DFT results

Calculations on the recoil ejection of W from the surface of initially clean W(110) with 7.1 Cl atoms added per nm² (W given momentum along the outward surface normal, 10 W-W and 2 W-Cl bonds to the rest of the surface, Δz = 1.93 Å below the highest atom, 0.85 nm² cell, 0 K) with r2SCAN molecular dynamics (remark: not checked against measurements; the free atom's calculated spin isn't the real one's) yield an estimated outward kinetic energy of the ejected WCl after a recoil of 13.18 eV of 0.25 eV.